## dhcp Pd
r²SCAN with spin–orbit coupling results
magnetic anisotropy constant K: -1.95 MJ/m³
MAE: -0.18 meV per magnetic atom

## Y$_{3}$Fe$_{7}$Co$_{2}$ in R$\bar{3}$m
r²SCAN with spin–orbit coupling results
magnetic anisotropy constant K: -0.095 MJ/m³
MAE: -0.012 meV per magnetic atom

## TiFeCoGa in F$\bar{4}$3m, conduction-band electrons
HSE06 with spin–orbit coupling results
900 K Seebeck coefficient when doped to 1e+18 carriers per cubic centimeter: -173 uV/K

## interface of GaN with In$_{x}$Al$_{1-x}$N (x = 0.1875) on a (10$\bar{1}$0) GaN substrate
HSE06 with spin–orbit coupling results
remark: this method failed a lab check: barrier for holes
VBM of GaN relative to In$_{0.1875}$Al$_{0.8125}$N: 0.378 eV

## CaIrZn$_{3}$ in P4/nmm, Mössbauer signal from 193Ir nuclei
DFT-r2SCAN results
quadrupole splitting ΔE$_{Q}$ of Ir: -2.01 mm/s
V$_{zz}$ at the Ir nucleus: -13.0 ×10²¹ V/m²
asymmetry parameter η of the Ir EFG tensor: 0.00

## Sn$_{2}$O$_{3}$ in R$\bar{3}$, S$_{\mathrm{O}}$
r²SCAN+rVV10 with HSE06 band edges results
classical hole capture barrier (q = -2): 0.31 eV

## Pd$_{6}$AuZn in C2/m, Mössbauer signal from 197Au nuclei
DFT-r2SCAN results
quadrupole splitting ΔE$_{Q}$ of Au: -0.17 mm/s
V$_{zz}$ at the Au nucleus: -1.54 ×10²¹ V/m²
asymmetry parameter η of the Au EFG tensor: 0.61

## MnIr$_{4}$CuGa$_{2}$ in P4/mmm
DFT-r2SCAN results
size of the Ir NMR quadrupolar coupling C$_{Q}$: 66.8 MHz
max. NQR freq. (Ir): 36.7 MHz

## Ba$_{5}$Mg$_{4}$Au$_{4}$ in I4/m
DFT-r2SCAN results
size of the Au NMR quadrupolar coupling C$_{Q}$: 216 MHz
max. NQR freq. (Au): 111 MHz

## SrIrAl$_{2}$ in Cmcm
DFT-r2SCAN results
V$_{zz}$ at the Ir nucleus: 20.4 ×10²¹ V/m²
asymmetry parameter η of the Ir EFG tensor: 0.07

## ScMnGa in Imma
r²SCAN with spin–orbit coupling results
m$_{orb}$(Mn) for M ∥ c: 0.009 μB
orbital magnetic moment of manganese with spins along the b axis: 0.008 μB

## α-Mg$_{2}$V$_{2}$O$_{7}$, Vac$_{\mathrm{V}}$, crystallographic site 4e at (0.36, 0.74, 0.03), synthesis conditions most favoring the defect
r²SCAN with HSE06 band edges results
remark: further charges may be stable
E$_{f}$(q = +3, E$_{F}$ = E$_{VBM}$): 2.16 eV

## La$_{2}$CeNiPt$_{2}$Sn$_{3}$ in Amm2
DFT-r2SCAN results
V$_{zz}$ at the Pt nucleus: 38.6 ×10²¹ V/m²
asymmetry parameter η of the Pt EFG tensor: 0.11

## Ta$_{4}$FeSi in P4/mcc
r²SCAN with spin–orbit coupling results
magnetic anisotropy constant K: -5.41 MJ/m³
MAE: -3.2 meV per magnetic atom

## hexagonal perovskite BaNiO3, La_Ba center, at the defect's most favorable μ limit
r²SCAN with HSE06 band edges results
remark: further charges may be stable
energy of defect formation with the Fermi level at the gap centre: 0.28 eV

## Y$_{4}$Hf$_{3}$O$_{12}$ in P$\bar{1}$, Y$_{\mathrm{Hf}}$, 2i site, fractional coordinates 0.11, 0.14, 0.91, growth regime where this defect forms most readily
r²SCAN with HSE06 band edges results
energy of defect formation with the Fermi level at the gap centre: -0.88 eV

## Ba$_{6}$RhPtAu in P$\bar{3}$1c, Mössbauer signal from 197Au nuclei
DFT-r2SCAN results
quadrupole splitting ΔE$_{Q}$ of Au: -0.23 mm/s
V$_{zz}$ at the Au nucleus: -2.12 ×10²¹ V/m²
asymmetry parameter η of the Au EFG tensor: 0.00

## Fe(N$_{2}$H$_{5}$)$_{2}$(SO$_{4}$)$_{2}$ in P$\bar{1}$
r²SCAN+U+rVV10 results
rms displacement of O along c at 298 K: 0.129 Å

## Ca$_{2}$SnN in P2$_{1}$/m
DFT-r2SCAN results
Ca–N nearest-neighbor distance: 2.39 Å
shortest Sn–Sn bond length: 3.04 Å

## CaAuSn$_{2}$ in Cmcm
DFT-r2SCAN results
V$_{zz}$ at the Au nucleus: 6.93 ×10²¹ V/m²
asymmetry parameter η of the Au EFG tensor: 0.99

## alpha-La$_{2}$W$_{2}$O$_{9}$, Nb$_{\mathrm{W}}$, 2i site, fractional coordinates 0.34, 0.35, 0.8, growth regime where this defect forms most readily
r²SCAN with HSE06 band edges results
energy of defect formation with the Fermi level at the gap centre: 0.65 eV

## Cu$_{3}$Au$_{2}$Zn$_{2}$ in C2/m
DFT-r2SCAN results
V$_{zz}$ at the Au nucleus: -15.0 ×10²¹ V/m²
asymmetry parameter η of the Au EFG tensor: 0.50
size of the Au NMR quadrupolar coupling C$_{Q}$: 198 MHz
max. NQR freq. (Au): 103 MHz

## Co$_{2}$PdPt in Cmmm
DFT-r2SCAN results
V$_{zz}$ at the Pt nucleus: -7.29 ×10²¹ V/m²
asymmetry parameter η of the Pt EFG tensor: 0.87

## W3Cr2 in P4/mmm
r²SCAN with spin–orbit coupling results
magnetic anisotropy constant K: 0.38 MJ/m³
MAE: 0.085 meV per magnetic atom

## Sc$_{2}$MgFeC in P4/mmm
r²SCAN with spin–orbit coupling results
magnetic anisotropy constant K: 0.26 MJ/m³
MAE: 0.13 meV per magnetic atom

## Sr$_{3}$Mg$_{2}$ in R$\bar{3}$c
DFT-r2SCAN results
E$_{coh}$: 1.75 eV atom⁻¹
electronic density of states at the Fermi level N(E$_{F}$): 0.75 per eV per atom
γ$_{bare}$: 8.90 mJ/(mol K²)
mass per unit volume: 2.50 g cm⁻³

## Pd$_{3}$S$_{2}$ in R32
DFT-r2SCAN results
Pd RMS displacement per axis at 298 K: 0.089 Å
S RMS displacement per axis at 298 K: 0.084 Å

## quartz-type GeO$_{2}$, P$_{\mathrm{Ge}}$–Y$_{\mathrm{Ge}}$
DFT-HSE06 results
remark: the host may rearrange around P_Ge–Y_Ge(+2)
total spin moment for q = +2: 2 μB

## CuB2S4O16 in P-1, at 300 kelvin
DFT-r2SCAN results
median lifetime of the phonons responsible for heat conduction along the hardest heat-flow direction: 6.1 ps

## Rb$_{2}$K$_{2}$Hg$_{2}$O in C2/m
DFT-r2SCAN results
V$_{zz}$ at the Hg nucleus: 5.50 ×10²¹ V/m²
asymmetry parameter η of the Hg EFG tensor: 0.84
size of the Hg NMR quadrupolar coupling C$_{Q}$: 51.4 MHz
max. NQR freq. (Hg): 28.6 MHz

## Pd$_{2}$PtCu$_{5}$ in I4/mmm
DFT-r2SCAN results
asymmetry parameter η of the Pd EFG tensor: 0.18
V$_{zz}$ at the Pt nucleus: 4.75 ×10²¹ V/m²
asymmetry parameter η of the Pt EFG tensor: 0.00

## Zr$_{3}$Co$_{2}$Al$_{5}$ in P4/mbm
DFT-r2SCAN results
energy of the lowest competing magnetic order relative to the lowest altermagnetic order: 1.1 meV per magnetic atom